Calculated properties

[r2SCAN] molybdenum dinitride [P-6m2], interstitial Ne: binding energy of a single interstitial Ne atom = -7.31 eV, ΔV on adding one Ne atom = 9.3 Å3, change in total magnetization of the cell upon insertion of one Ne atom = 0.00 μB
[r2SCAN] Zr4N3 [C2/m], interstitial Ne: binding energy of a single interstitial Ne atom = -5.14 eV, ΔV on adding one Ne atom = 12.3 Å3, change in total magnetization of the cell upon insertion of one Ne atom = 0.00 μB